In experiments on MnS (α, Fm-3m), the ordered moment is 5 μB (for Mn, low temperature, neutron diffraction). When MnS (I-4m2) is calculated with HSE06 hybrid DFT, the highest spin magnetic moment among all atomic sites is 4.205 μB.